With GGA-PBEsol, we obtain for AlB2-type ZrB2 (space group P6/mmm) a c-axis resistivity–mean free path product of 24.88 10⁻¹⁶ Ω m².